formula, space group, method, remark, energy of formation [eV per atom]
Co2Fe intermetallic, "C2/c, no. 15", PBEsol, -, 0.1
MoW2Co intermetallic, "Ama2, no. 40", SevenNet-0 (machine-learned potential), -, -0.1
TaRuNiCu intermetallic, "I-4m2, no. 119", optB88-vdW, -, -0.2
AuCu5Al2 intermetallic, "I4/mmm, no. 139", r2SCAN+SOC, -, -0.2
IrPt4Al5, P4/m, TPSS, doubtful: it includes the strain energy of another functional's geometry, -0.9
titanium zirconium molybdenum silicide TiZrMoSi6, "P2, no. 3", r2SCAN, -, -0.5
Li6SbO5I, F-43m, r2SCAN+D3(BJ)-ATM, -, -1.9
PbSi4C2Ge3, "Imm2, no. 44", MACE-MPA-0 (machine-learned potential), -, 0.3
YNaOS, "R-3m, no. 166", SevenNet-l3i5 (machine-learned potential), -, -2.3
TiRu2NiAl2 intermetallic, "Cmmm, no. 65", r2SCAN+rVV10, -, -0.8
Ba2Pt3 intermetallic, "R-3m, no. 166", r2SCAN, -, -0.8
CaMg2Se2S, "Imm2, no. 44", PBEsol, -, -1.6
barium phosphide BaP4, "P2_1/c, no. 14", OFR2, doubtful: it includes the strain energy of another functional's geometry, -0.5
Mg2Ni3Si Laves phase, -, HSE06, -, -0.5
Na5F4Br, "I4/m, no. 87", PBEsol, -, -2.4
TlGa3Te4S4, "P1, no. 1", N12, -, 0.0
CuHg2GaSe2S2, "P1, no. 1", PET-OMAD-S (machine-learned potential), -, -0.4
silver strontium lead oxide Ag4SrPbO4, "C2, no. 5", PBEsol, -, -0.8
Cs2BaZn2Se4, C2/m, PET-OMAD-S (machine-learned potential), -, -1.2
TiVGe, P4/nmm, PET-MAD-S 1.6 (machine-learned potential), -, -0.7
Ni5AgSn2 intermetallic, "Amm2, no. 38", PBEsol, -, -0.1
barium silver nitride Ba2AgN, "R3m, no. 160", r2SCAN, -, -0.4
zirconium tungsten cobalt silicide ZrWCoSi2, "I-4m2, no. 119", AM05, -, -0.4
SrAu2SiS3Se, "P1, no. 1", PET-MAD-S 1.6 (machine-learned potential), -, -0.9
InSb2Te, "P-1, no. 2", rVV10, doubtful: it includes the strain energy of another functional's geometry, 0.0
Zn2SSe, "P-4m2, no. 115", r2SCAN, -, -0.9
La2Ag3Ga intermetallic, "Cm, no. 8", r2SCAN+SOC, -, -0.4
Zn2Sn2SeTe3, "R3m, no. 160", PBEsol, -, -0.3
Sr2IrRhIn4 intermetallic, "Amm2, no. 38", LDA, doubtful: it includes the strain energy of another functional's geometry, -0.5
CN2OS2, "P2_12_12_1, no. 19", rVV10, -, 0.1
Rb2SeCl4I2, I4/mmm, PBEsol, -, -1.1
beryllium lead bismuth antimonide Be2Pb2BiSb3, "C2, no. 5", HSE06, doubtful: it includes the strain energy of another functional's geometry, 0.1